Calculated properties

Task: estimate the r2SCAN ΔSCF on r2SCAN+rVV10 geometries result for a Cl atom (in Cl3Zr; bonded to Zr) of the adsorbed product of the step ZrCl4 → ZrCl3* + Cl* on bare (-111) surface of monoclinic HfO<sub>2</sub> (at a coverage of 0.76/nm²) (remark: not checked against measurements; the product may have lower forms).
Answer: chemical shift ΔE<sub>b</sub> of the chlorine 2p3/2 binding energy relative to chlorine bonded to zirconium in ZrCl<sub>4</sub> vapour -2.07 eV, initial-state component of the Cl 2p3/2 binding energy shift with respect to Cl bound to Zr in gaseous ZrCl<sub>4</sub> -1.04 eV and final-state effect on the Cl 2p3/2 core-electron binding energy shift from Cl bonded to Zr in gaseous ZrCl<sub>4</sub> -1.03 eV

Task: estimate the r2SCAN+rVV10 result for a Zr monomer on Mo(211) (remark: the slab's magnetism may be an artefact).
Answer: adatom–Mo bond length (shortest) at the lowest-barrier diffusion transition state 2.57 Å, h<sub>TS</sub> of the easiest hop (zero at the clean surface's outermost atom) 1.30 Å, Bader charge in the transition state (TS) of the easiest hop 0.85 e and unsigned Hirshfeld spin moment of the adatom in the transition state for the easiest hop 0.05 μB